DFT results

Ba2HfS4 (I4/mmm, No. 139), gap: HSE06, wavelength: 589, thickness: 500 by r2SCAN with spin-orbit coupling, by independent particles and with the shift to HSE06's gap (remark: rough) => absorption coefficient at 589 nm with spin-orbit coupling 1.32 per μm